Calculated properties

compound	system	theory	remark	energy of dissociation at 0 K [eV]
gas-phase dissociation YCl2(OMe)⁻ → YCl2 + OCH3⁻	-	ωB97M-V//ωB97X-D3(BJ)	not checked against measurements	4.58
gas-phase dissociation SnH2(py)⁺ → SnH(py) + H⁺	py: pyridine	ωB97M-V//ωB97X-D3(BJ)	not checked against measurements	9.37